Task: estimate the DFT-LDA result for a 2D form of GeBiSbTe4 (remark: doubtful).
Answer: electron affinity 4.98 eV

Q: What does GGA-PBE give for θ-tantalum(III) nitride (-0.5% biaxial strain in the (0001) plane)?
A: The lowest optical phonon at the zone centre (negative if imaginary) is 515.2 cm⁻¹.

Q: What does GGA-PBE give for LiScFe2O4 (P4/mmm, tetragonal)?
A: The density of states within about 0.2 eV of the Fermi level is 0.454 states/eV per atom, the spin polarisation near the Fermi level is -58.78 % and the largest spin moment on one atom is 2.617 μB.

Task: estimate the r²SCAN result for LaPt3Ga2 (P6/mmm).
Answer: volume 18.3 Å³/atom

Q: What does GGA-PBEsol give for fcc platinum?
A: The bulk modulus is 284 GPa.
Experimentally, Pt (Fm-3m) has a bulk modulus of 276 GPa (fcc, 298 K, annealed).

Task: estimate the GFN1-xTB (tight binding) result for GeSi2 (I-4m2, tetragonal) (-2% uniaxial strain along [001]).
Answer: volume 22.6 Å³/atom

Q: What does PBE+U give for VNbO4 (Cmmm, orthorhombic) (spins alternating (110) planes)?
A: The density of states within about 0.4 eV of the Fermi level is 0.342 states/eV per atom and the largest spin moment on one atom is 1.652 μB.

Q: What does PET-OMAD-S (machine-learned potential) give for a 2D form of ZrS2 (zirconium disulphide) (remark: without LO-TO splitting)?
A: The top optical phonon is 337 cm-1.

Q: What does DFT-LDA give for Ni3Sn2Sb2 (C2/m) (+1.5% uniaxial strain along [001])?
A: The density of states within about 0.2 eV of the Fermi level is 0.404 states/eV per atom, the energy relative to the unstrained cell is 1.397 meV/atom and the uniaxial stress, positive in tension is 1.667 GPa.

Q: What does PET-OMat-S (machine-learned potential) give for CrTiCN (R3m, rhombohedral) (+2% biaxial strain in the (0001) plane) (remark: not the ground state)?
A: The volume is 9.6 Å³/atom.

Task: estimate the GGA-PBEsol result for Ga2AsCl (Pmn2_1, orthorhombic) (+1% biaxial strain in the (001) plane).
Answer: volume 26.3 Å³/atom

Q: What does PET-OMat-S (machine-learned potential) give for Zn2AsBr (R3m, rhombohedral) (remark: doubtful: it relaxed to a cell whose proportions differ from the given one's by over 8%)?
A: The lowest optical phonon at the zone centre (negative if imaginary) is 45.38 cm⁻¹.

Q: What does WC give for Ta3AlC2 MAX phase?
A: The density of states within about 0.4 eV of the Fermi level is 0.204 states/eV per atom.

Task: estimate the GGA-PBE result for TaSiCSn (P3m1, trigonal).
Answer: volume 17.0 Å³/atom

Q: What does PET-MAD-S 1.6 (machine-learned potential) give for MgAg2 (Immm, orthorhombic) (-2.25% uniaxial strain along [001], other dimensions held)?
A: The lowest optical phonon at the zone centre (negative if imaginary) is 112.3 cm⁻¹.

Q: What does PET-OMat-S (machine-learned potential) give for Sc2Ru3Cu3C2 (P-4m2)?
A: The lowest optical phonon at the zone centre (negative if imaginary) is 53.26 cm⁻¹.

Task: estimate the LAK result for BaHgGeSe4 (Ama2, orthorhombic) (+3.6% shear strain between [001] and [010]).
Answer: hole mass (harmonic mean over directions) 0.808 m_e

Task: estimate the GGA-PBEsol result for Ru2IrNiSi8 (P2/m, monoclinic) (+1% biaxial strain in the (001) plane).
Answer: density of states within about 0.4 eV of the Fermi level 0.428 states/eV per atom, energy relative to the unstrained cell 1.276 meV/atom and mean in-plane stress, positive in tension 1.689 GPa

Task: estimate the GGA-PBEsol result for FePtPd2 (Fm-3m, cubic) (at 2 GPa).
Answer: net moment 0.96 μB/atom

Task: estimate the r²SCAN result for Al4P3Sb (Cm, monoclinic) (+1.2% shear strain between [010] and [001]) (remark: doubtful).
Answer: mean electron mass 0.33 m_e

Task: estimate the BLYP result for SrHfZn6Ge3 (P-6).
Answer: density of states within about 0.4 eV of the Fermi level 0.307 states/eV per atom

Q: What does PBE+D3(BJ) give for AlB2As3 (P-6m2, hexagonal) (at 2 GPa)?
A: The change in volume is -4.015 %.

Task: estimate the PET-MAD-S 1.6 (machine-learned potential) result for Sn2GeC (Cm).
Answer: lowest optical phonon at the zone centre (negative if imaginary) -216.6 cm⁻¹

Q: What does r²SCAN give for In2AlAs2P (P3m1, trigonal) (at 3 GPa)?
A: The calculated band gap is 1.20 eV.

Task: estimate the MACE-MPA-0 (machine-learned potential) result for VTaO4 (P2_1, monoclinic).
Answer: volume 10.7 Å³/atom

Task: estimate the MACE-MPA-0 (machine-learned potential) result for CuAgCl2 (P-4m2) (at 1 GPa).
Answer: lowest optical phonon at the zone centre (negative if imaginary) 32.13 cm⁻¹

Task: estimate the SevenNet-0+D3(BJ) (machine-learned potential) result for Li3SrAlTe4 (P-43m).
Answer: longitudinal speed of sound in a polycrystal 3.193 km/s, transverse speed of sound in a polycrystal 1.613 km/s and elastic Debye temperature 172.8 K

Task: estimate the PBE+SOC result for InGa3PAs3 (Pm, monoclinic).
Answer: calculated smallest direct gap 0.275 eV

Q: What does GGA-PBEsol give for MgB2TiO6 (R-3, rhombohedral) (remark: doubtful)?
A: The hole mass (harmonic mean over directions) is 1.861 m_e.

Q: What does GGA-PBEsol give for Pd2InSb (P4/mmm)?
A: The volume is 18.0 Å³/atom.

Task: estimate the rev-vdW-DF2 result for AgInClBr (Amm2, orthorhombic).
Answer: calculated smallest direct gap 1.800 eV

Q: What does GGA-PBEsol give for VMoSe3S (P3m1, trigonal) (on the lattice of WMoSe3S)?
A: The net moment is 0.14 μB/atom.